BeCd5S2Te4 (P3m1) / TASK / conduction-band effective mass 0.20 m0
triclinic C₂H₆N₁₀O₂ (P1̄) / rVV10 (remark: doubtful: two programs disagree under rVV10) / conduction-band effective mass 4.29 m0
HfPt2S2Se4 (Cm) / TASK / conduction-band effective mass 0.54 m0
Hg3Bi2S2Cl8 (C2/m) / PBEsol+D3(BJ) / conduction-band effective mass 1.73 m0
orthorhombic SnGeSe₂ (Pmn2₁), [100] axis strained uniaxially by -0.5% / r2SCAN / conduction-band effective mass 0.33 m0
monoclinic Mg₂Cd₅STe₆ (Cm) / GLLB-SC / conduction-band effective mass 0.14 m0
monoclinic Mg₆Te₅Se (C2/m), [010] axis strained uniaxially by -1.2% / LAK (remark: doubtful) / conduction-band effective mass 0.24 m0
trigonal La₂STeH₂ (P3̄m1), [11̄00] axis strained uniaxially by +3% / HSE06 / conduction-band effective mass 0.31 m0
triclinic C₁₄H₁₂N₂O₄ (P1̄), +0.8% (001) biaxial strain / r²SCAN+rVV10 (remark: doubtful: the cell may not be fully relaxed) / conduction-band effective mass 2.84 m0
trigonal SrMoTeO₆ (P312), fixed SrMnTeO₆ cell / LDA+U (remark: doubtful) / conduction-band effective mass 2.35 m0
orthorhombic Ga₅Al₃PSb₇ (Pmm2) / PBEsol (remark: doubtful: the gap is so narrow that the bands may be inverted) / conduction-band effective mass 0.12 m0
C-type Lu₂Si₂O₇, under 3 GPa / TM / conduction-band effective mass 0.47 m0